Calculated properties

Crystal & Method & Remark & log₁₀ of the forward rate constant k_f (s⁻¹) at 200 °C & log₁₀ of the forward rate constant k_f (s⁻¹) at 300 °C & log₁₀ of the forward rate constant k_f (s⁻¹) at 400 °C & log10 k_b (s⁻¹ per site, unit coverages) at 300 °C \\
\hline
the reaction SiHOH* → OH* + SiH* on Mo(321) & harmonic transition-state theory on optB88-vdW//rev-vdW-DF2 & the same calculation in rev-vdW-DF2 missed its lab check on barriers; further bonds break past the saddle & 10.2 & 10.6 & 10.8 & 3.9 \\
the reaction CH3CNHCH3* → CH3CNHCH2* + H* on Ru(10-15) & harmonic transition-state theory on RPBE//rev-vdW-DF2 & - & 4.1 & 5.5 & 6.5 & 4.9 \\